DFT results

Task: estimate the a mean-field microkinetic model on r2SCAN+rVV10//rev-vdW-DF2 (worse than guessing on published processes) result for the Pt(CH2CHCH2)2/SiH3CH3 thermal ALD process for PtSi on Si-terminated PtSi(011) (b < a < c) (doses: 10 Pa for 2 s then 100 Pa for 10 s, with 5 s purges) (remark: this model missed its lab check; growth from the precursor alone may be false; the model has no sink for the precursor's carbon, so any that stays limits growth; saturation is unsure, as dense layers rebuild the surface; no growth of PtSi, with solid C favoured; that may be false, as this functional puts deposition too far uphill; not yet steady).
Answer: net growth per cycle (GPC) of Pt at 300 °C 0.00 atoms/nm², net growth per cycle (GPC) of Si at 300 °C 0.015 atoms/nm², net growth per cycle (GPC) of Pt at 400 °C 0.011 atoms/nm² and net growth per cycle (GPC) of Si at 400 °C 0.011 atoms/nm²